When NbSiP [P4/nmm] is calculated with r²SCAN, the magnetization M is 0.0 Bohr magnetons per atom.
We ran r²SCAN on ScGa2Al [P4/mmm, tetragonal] and found that its magnetization M is 0.0 Bohr magnetons per atom.
When CsYAl2Sb2Te2 [P-3m1] is calculated with r2SCAN+rVV10, the magnetization M is 0.0 Bohr magnetons per atom.
We ran r2SCAN+rVV10 on Y5Zr4N8F2 [R-3m, rhombohedral] and found that its magnetization M is 0.0 Bohr magnetons per atom.
When Mn3Al2Si4 [C2, monoclinic] is calculated with r²SCAN, the magnetization M is 0.0 Bohr magnetons per atom.
When ordered Sn0.5Ge0.5Te [P21/m, monoclinic] is calculated with r2SCAN+rVV10, the magnetization M is 0.0 Bohr magnetons per atom.
We ran r2SCAN+rVV10 on Sr3BN3 [P4/mmm] and found that its magnetization M is 0.0 Bohr magnetons per atom.
We ran r2SCAN+rVV10 on Cu15Mg6Cd4Sb5O30 [P-1] and found that its magnetization M is 0.0 Bohr magnetons per atom.